Calculated properties

[HSE06-D3(BJ)//r²SCAN+rVV10] a-SiO2 at a surface coverage of 4.1 OH/nm², reaction O-SiH2Me* + H2O → O-SiHMe(OH)* + H2 (co-reactant's ligand exchange; following O-H* + SiH3Me → O-SiH2Me* + H2; the grafted Si is bonded to one O of the surface), 1.45 nm² cell (remark: not checked against measurements; one patch of a glass that a learned potential made): pre-reaction adsorption energy (negative = energetically favorable) = -0.63 eV, reaction energy with reactants and products at infinite separation = -1.12 eV, reaction energy at the best site found, after byproduct desorption and relative to the separated reactants = -1.21 eV, reaction energy from isolated reactants to adsorbed products (before desorption) = -1.17 eV, desorption energy E_des of the gaseous product = 0.05 eV